First-principles data

Q: What does r2SCAN give for a Ga atom (bonded to 4 O at 1.85 to 1.91 Å) in low-density non-crystalline InGaZnO4 (mass density 5.24 g/cm³) (quenched structure 5, no defects) (remark: such values missed their lab check; a learned potential made the glass)?
A: The C_Q (e²qQ/h) of ⁷¹Ga is 13.0 MHz and the η (EFG) is 0.33.